{"formula": "o-HfO2", "sg": "Pca2_1", "case": "Al-for-Hf substitution next to a N-for-O substitution, charge +3, spin 1/2, on the O site with 3 Hf at a mean 2.10 Å, about C1 symmetry, nucleus: O with 1 N at 1.32 Å and 2 Hf at 2.16 to 2.52 Å, 1.32 Å from the atom with the most spin", "xc": "PBEsol on HSE06 geometries", "remark": "the electron may be partly the host's own", "isotropic ¹⁷O hyperfine coupling a [MHz]": -10.1, "axial ¹⁷O hyperfine coupling b (A∥ = a + 2b) [MHz]": -39.8, "quadrupole coupling eQVzz/h of ¹⁷O [MHz]": -10.7, "net spin on the atom (in its Voronoi cell) [electrons]": 0.233}